| Crystal | Space group | Method | Result |
|---|---|---|---|
| CePd5Ge3 | Pnma | DFT (r2SCAN) | cerium 5d occupation number per atom 2.1; EF-referenced center of mass of the occupied Ce 5d partial DOS -2.79 eV; cerium 4f occupation number per atom 1.2; EF-referenced center of mass of the occupied Ce 4f partial DOS -0.36 eV; palladium 4d occupation number per atom 9.3; EF-referenced center of mass of the occupied Pd 4d partial DOS -3.52 eV |
| Dy3(SeO3)4F | P63mc | DFT (r2SCAN) | fluorine 2p occupation number per atom 5.6; normalized first moment of the occupied F 2p projected density of states about the VBM -3.84 eV |